Simulation summary

Within r²SCAN, La₇Ni₃ in P6₃mc, No. 186 (+2% biaxial strain in the (10-10) plane) is found to have a DOS within ~0.4 eV of E_F of 1.027 states/eV per atom.